{"compound": "(100) Al2 Ba3 Ge1 Si1 surface", "space_group": "#44", "system": "thickness t = 10.7 Å", "method": "HSE06", "density of states N(E) averaged over approximately EF ± 0.2 eV [states/eV per atom]": 0.721}
{"compound": "Cu2 Rh1 Se4", "space_group": "#10", "system": "Se-site P (next to 2 Cu and 2 Rh), substitution level 1/16", "method": "r2SCAN+SOC", "remark": "doubtful: it includes the strain energy of another functional's geometry", "substitution energy [eV]": 0.6}
{"compound": "In2 O1 Sc4", "space_group": "#139", "method": "PBEsol", "C33 [GPa]": 147.9, "C44 [GPa]": 13.81, "νH": 0.319, "vL (polycrystal) [km s⁻¹]": 5.062, "transverse elastic wave velocity in the polycrystal [km s⁻¹]": 2.611, "elastic-constant Debye temperature TD [K]": 321.4}
{"compound": "Ge3 La1 Pt1", "space_group": "#107", "method": "SevenNet-l3i5 (machine-learned potential)", "K0 [GPa]": 95}